First-principles data

With r2SCAN with HSE06 band edges, we obtain for Ta_i in zinc tantalum oxide ZnTa2O6 (Pbcn) (remark: further charges may be stable) a (3+/5+) thermodynamic transition level above the valence band edge of 3.58 eV, a (3+/5+) thermodynamic transition level below the conduction band edge of 1.07 eV, a (2+/3+) thermodynamic transition level above the valence band edge of 3.99 eV, a (2+/3+) thermodynamic transition level below the conduction band edge of 0.66 eV, a (+/2+) thermodynamic transition level above the valence band edge of 4.04 eV and a (+/2+) thermodynamic transition level below the conduction band edge of 0.62 eV.

With DD-RSH-CAM, we obtain for F on S's site in 3R-WS2 (R3m) (site 3a at 0 0 0.42) a (0/+) thermodynamic transition level above the valence band edge of 0.79 eV, a (0/+) thermodynamic transition level below the conduction band edge of 0.84 eV, a (-/0) thermodynamic transition level above the valence band edge of 1.40 eV and a (-/0) thermodynamic transition level below the conduction band edge of 0.24 eV.

With r2SCAN with HSE06 band edges, we obtain for interstitial H in zinc-blende GaAs (F-43m) a (-/+) thermodynamic transition level above the valence band edge of 0.83 eV and a (-/+) thermodynamic transition level below the conduction band edge of 0.53 eV.

Calculations on Va_N in Hf2N2S (Immm) with HSE06 yield a (2+/3+) thermodynamic transition level above the valence band edge of 0.96 eV, a (2+/3+) thermodynamic transition level below the conduction band edge of 2.25 eV, a (+/2+) thermodynamic transition level above the valence band edge of 1.26 eV, a (+/2+) thermodynamic transition level below the conduction band edge of 1.95 eV, a (0/+) thermodynamic transition level above the valence band edge of 2.86 eV and a (0/+) thermodynamic transition level below the conduction band edge of 0.35 eV.

With r2SCAN+rVV10 with HSE06 band edges, we obtain for N_Te in Ba4In2Te2Se5 (P4/mbm) a (0/+) thermodynamic transition level above the valence band edge of 0.25 eV, a (0/+) thermodynamic transition level below the conduction band edge of 2.42 eV, a (-/0) thermodynamic transition level above the valence band edge of 1.16 eV and a (-/0) thermodynamic transition level below the conduction band edge of 1.50 eV.

With DD-RSH-CAM, we obtain for Sn_In in ordered In0.875Al0.125As (F-43m) (4a position with (x, y, z) = (0, 0, 0)) a (0/+) thermodynamic transition level above the valence band edge of 0.78 eV and a (0/+) thermodynamic transition level below the conduction band edge of 0.00 eV.

Calculations on Zr_Tb in cesium terbium dysprosium sulfide Cs3Tb2DyS6 (C2/m) with r2SCAN+rVV10 with HSE06 band edges (remark: further charges may be stable; 4f levels left out) yield a (0/+) thermodynamic transition level above the valence band edge of 2.50 eV and a (0/+) thermodynamic transition level below the conduction band edge of 0.49 eV.

With DD-RSH-CAM, we obtain for Si_i in high-temperature clinoenstatite (MgSiO3) (C2/c) (remark: further charges may be stable) a (2+/4+) thermodynamic transition level above the valence band edge of 4.20 eV, a (2+/4+) thermodynamic transition level below the conduction band edge of 4.88 eV, a (0/2+) thermodynamic transition level above the valence band edge of 6.08 eV and a (0/2+) thermodynamic transition level below the conduction band edge of 3.00 eV.